{"formula": "Pt2RhCu3", "sg": "P4/mmm", "xc": "PBEsol+SOC", "near-Fermi-level density of states (DOS, window half-width ≈ 0.2 eV) [states/eV per atom]": 1.240, "maximum local spin moment [Bohr magnetons]": 0.510, "largest magnitude of the atomic orbital moment μL [Bohr magnetons]": 0.049}
{"formula": "tetragonal Nb5Ru", "sg": "P4/mmm", "xc": "DFT (r2SCAN)", "near-Fermi-level density of states (DOS, window half-width ≈ 0.2 eV) [states/eV per atom]": 0.766, "orientationally averaged unscreened plasma frequency [eV]": 6.428, "in-plane Drude plasma frequency [eV]": 7.018, "Drude plasma energy ħω_p along the c axis [eV]": 5.046, "bulk resistivity × MFP, directional mean [10⁻¹⁶ Ω m²]": 7.938, "(ρλ)_ab [10⁻¹⁶ Ω m²]": 6.548}
{"formula": "ScZrRh2", "sg": "Fm-3m", "xc": "DFT (LDA)", "near-Fermi-level density of states (DOS, window half-width ≈ 0.2 eV) [states/eV per atom]": 0.755, "average Fermi velocity [10⁵ m/s]": 4.300}
{"formula": "BaZn2SnGe", "sg": "Imm2", "xc": "DFT (PBEsol)", "near-Fermi-level density of states (DOS, window half-width ≈ 0.2 eV) [states/eV per atom]": 0.245, "orientationally averaged unscreened plasma frequency [eV]": 3.234, "bulk resistivity × MFP, directional mean [10⁻¹⁶ Ω m²]": 31.33}
{"formula": "VPd3", "sg": "Pm-3m", "case": "+0.8% biaxial strain in the (111) plane", "xc": "hybrid DFT (HSE06)", "remark": "not the ground state", "near-Fermi-level density of states (DOS, window half-width ≈ 0.2 eV) [states/eV per atom]": 0.395, "spin polarisation near the Fermi level [%]": 9.23, "maximum local spin moment [Bohr magnetons]": 1.899, "strain energy per atom [meV per atom]": -18.92, "mean biaxial stress (tension positive) [GPa]": 3.078}
{"formula": "VAg", "sg": "P4/nmm", "case": "on the lattice of TiAg", "xc": "PBEsol+SOC", "near-Fermi-level density of states (DOS, window half-width ≈ 0.2 eV) [states/eV per atom]": 1.129, "maximum local spin moment [Bohr magnetons]": 0.837, "largest magnitude of the atomic orbital moment μL [Bohr magnetons]": 0.029}
{"formula": "rhombohedral Sc2Zn3Ge", "sg": "R-3m", "xc": "r²SCAN+SOC", "near-Fermi-level density of states (DOS, window half-width ≈ 0.2 eV) [states/eV per atom]": 0.614}
{"formula": "Cu2TiAs2", "sg": "P-3m1", "xc": "HSE12s", "near-Fermi-level density of states (DOS, window half-width ≈ 0.2 eV) [states/eV per atom]": 0.154}
{"formula": "rhombohedral MoGeO2", "sg": "R-3m", "xc": "rMS-RPBEl", "remark": "doubtful", "near-Fermi-level density of states (DOS, window half-width ≈ 0.2 eV) [states/eV per atom]": 0.332}
{"formula": "Y3ZnCu2", "sg": "P4/mmm", "xc": "HSE12", "near-Fermi-level density of states (DOS, window half-width ≈ 0.2 eV) [states/eV per atom]": 0.444}
{"formula": "Y2CuAu", "sg": "Fm-3m", "xc": "MS0", "near-Fermi-level density of states (DOS, window half-width ≈ 0.2 eV) [states/eV per atom]": 0.526, "average Fermi velocity [10⁵ m/s]": 4.928}
{"formula": "ZrWS4", "sg": "P-6m2", "xc": "GFN1-xTB (tight binding)", "remark": "doubtful: it relaxed to a cell whose proportions differ from the given one's by over 8%", "near-Fermi-level density of states (DOS, window half-width ≈ 0.2 eV) [states/eV per atom]": 0.632, "Hill shear modulus [GPa]": 23.33, "Hill-averaged Young's modulus [GPa]": 61.53, "Poisson's ratio (Hill)": 0.319}
{"formula": "La2RhAuC", "sg": "P4/mmm", "xc": "HSE12+SOC", "near-Fermi-level density of states (DOS, window half-width ≈ 0.2 eV) [states/eV per atom]": 0.328}
{"formula": "cubic Zr4BN3", "sg": "Pm-3m", "xc": "DFT (LDA)", "near-Fermi-level density of states (DOS, window half-width ≈ 0.2 eV) [states/eV per atom]": 0.309}
{"formula": "Ti2GeC", "sg": "R3m", "xc": "HSE12s", "near-Fermi-level density of states (DOS, window half-width ≈ 0.2 eV) [states/eV per atom]": 0.329, "average Fermi velocity [10⁵ m/s]": 6.151}
{"formula": "tetragonal SrAg2Sn2", "sg": "I4/mmm", "xc": "TM", "near-Fermi-level density of states (DOS, window half-width ≈ 0.2 eV) [states/eV per atom]": 0.340}